First-principles data

HSE06 predicts that rhombohedral Zr₄NbC₅ in R3̄m, #166 (remark: doubtful: it includes the strain energy of another functional's geometry) has an energy of formation of -0.96 eV/atom.